Calculated properties

Pt5Se6Te4 in P3m1 by r²SCAN+D3(BJ) -> D(E) averaged from about 0.4 eV below to about 0.4 eV above EF 0.308 states/eV per atom